Zr₃O [R3̄c, no. 167], P atom occupying an O lattice site, 1 of 8 replaced / DFT-PBEsol (remark: doubtful: it includes the strain energy of another functional's geometry) / substitution energy E_sub 3.98 eV
defect chalcopyrite HgGa₂Te₄, Zn atom occupying a Ga lattice site (site 1 of 2), 1 of 10 replaced / DFT-PBEsol / substitution energy E_sub 0.54 eV
Cd3Zn3S4Se2 [P3m1], Cl substituting for S (site 1 of 4), 1 in 12 / DFT-r2SCAN (remark: doubtful: it includes the strain energy of another functional's geometry) / substitution energy E_sub 1.11 eV
Li2ClBr [P4/mmm], Pb substituting for Li (next to 2 Br and 4 Cl), 1 in 16 / DFT-PBEsol (remark: doubtful: it includes the strain energy of another functional's geometry) / substitution energy E_sub 4.36 eV
HfSeTe [P3m1], Bi substituting for Se, 1 in 9 / vdW-DF (remark: doubtful: it includes the strain energy of another functional's geometry) / substitution energy E_sub 2.85 eV
HfZrN₂ [P3̄m1, no. 164], Bi atom occupying a Zr lattice site, 1 of 8 replaced / LAK (remark: doubtful: it includes the strain energy of another functional's geometry) / substitution energy E_sub 7.33 eV
PbSi₅ [P3m1, no. 156], Ga atom occupying a Pb lattice site, 1 of 4 replaced / DFT-r2SCAN (remark: doubtful) / substitution energy E_sub -1.33 eV
Si₂CGe [R3m, no. 160], vanadium atom occupying a Si lattice site (3-fold site), 1 of 14 replaced / PET-OMat-S (machine-learned potential) / substitution energy E_sub -0.27 eV
HfSiTe, I atom occupying a Te lattice site in a sheet, +0.5% in-plane biaxial strain, 1 in 8 substituted / PET-MAD-S 1.6 (machine-learned potential) / substitution energy E_sub 0.13 eV
TiTaAl₆ [P4/mmm, no. 123], Sn atom occupying an Al lattice site (next to 8 Al, 2 Ta and 2 Ti), 1 of 24 replaced / revTPSS (remark: doubtful: it includes the strain energy of another functional's geometry) / substitution energy E_sub 0.42 eV
ZrTiSi2 [Pmn21], Hf substituting for Ti, 1 in 8 / DFT-r2SCAN (remark: doubtful: it includes the strain energy of another functional's geometry) / substitution energy E_sub -0.06 eV
chalcopyrite CuAlTe₂, Hg atom occupying an Al lattice site, 1 of 8 replaced / DFT (LDA) (remark: doubtful: it includes the strain energy of another functional's geometry) / substitution energy E_sub 1.00 eV
Al2PbGeI2, Sn substituting for Ge in a sheet, 1 in 4 / DFT-PBE (remark: doubtful) / substitution energy E_sub 0.06 eV
Cd₃SSeTe [P3m1, no. 156], P atom occupying a Te lattice site, 1 of 4 replaced / DFT-PBEsol / substitution energy E_sub 1.15 eV
Mo₂SeTe₃ [P3m1, no. 156], Sb atom occupying a Te lattice site (site 3 of 3), 1 of 12 replaced / rev-vdW-DF2 / substitution energy E_sub 1.07 eV
NbW2MoS8 [Pmm2], As substituting for S (next to 2 Mo and 1 W), 1 in 32 / PET-OMat-S (machine-learned potential) (remark: doubtful: it includes the strain energy of another functional's geometry) / substitution energy E_sub 1.45 eV